Computed values

When interstitial arsenic in GaAs (charge +1, atom: As with 1 Ga at 2.30 Å and 2 As at 2.43 Å, part of the defect) is calculated with r²SCAN ΔSCF (remark: such values missed their lab check; one k-point can split like atoms by about 0.3 eV), the As 3d BE shift vs. pristine crystal is 0.38 eV, the As 3d BE shift due to initial-state effects, relative to the perfect lattice is 0.42 eV and the screening contribution to the As 3d binding-energy shift with respect to the pristine crystal is -0.04 eV.